Simulation summary

Calculations on an In atom (bonded to 5 O at 2.08 to 2.18 Å) in amorphous InGaZnO₄ generated with a cooling rate of 270 K/ps (defect-free quenched configuration #4) with DFT-r2SCAN (remark: such values missed their lab check, which had only other elements; a learned potential made the glass) yield a ¹¹⁵In NQCC (C_Q) of 225 MHz and an EFG tensor asymmetry of 0.78. With transition-state theory on optB88-vdW//r2SCAN+rVV10, we obtain for the reaction Hf(OiPr)4 → Hf(OiPr)3* + OiPr* (Hf(OiPr)4 = tetraisopropoxohafnium) at a full inhibitor layer of aniline (bound by aniline → C6H6N* + ½ H2; 2.0 per nm²), less one molecule per cell, on bare W(110) (1.48 nm² cell, gas at 10 Pa) (remark: not checked against measurements; an unconfirmed saddle; with estimated vibrations) an Arrhenius activation energy for reaction from the adsorbed state (250 °C) of 0.64 eV, a log10(k/s⁻¹) from the adsorbed state at 250 °C of 6.9, a log10 of the rate constant of the reverse reaction in s⁻¹ at 250 °C of 12.4 and a base-10 logarithm of the per-site forward rate in s⁻¹ at 250 °C, assuming no reverse reaction of 4.1. With rev-vdW-DF2, we obtain for the band of the O-H stretch of OH bonded to Si (2 modes per cell) at the reacting site before the step O-H* + Hf(NEtMe)4 → O-Hf(NEtMe)3* + HNEtMe on α-cristobalite SiO₂(101) surface with 4.9 single silanol groups per nm² (simulation cell of 1.6 nm²) (remark: such values missed their lab check in r2SCAN+rVV10) an intensity-weighted mean harmonic frequency of 3622 cm-1. Calculations on the reaction Si-H* + Hf(NEt2)4 → Si-Hf(NEt2)3* + HNEt2 (ligand exchange on a hydrogen-ended surface) on 2×1-reconstructed Si(100) with each dimer atom terminated by one H (surface supercell of 1.18 nm²) with rev-vdW-DF2//r2SCAN+rVV10 (remark: not checked against measurements) yield an E_ads before reaction (negative = bound) of -0.91 eV, a reaction energy ΔE, separated reactants → separated products of -0.18 eV, an E_rxn at the most stable site found (separated products vs. separated reactants) of -0.29 eV, a reaction energy from separated reactants to adsorbed products, before desorption of -0.42 eV and a desorption energy E_des (gaseous product) of 0.24 eV.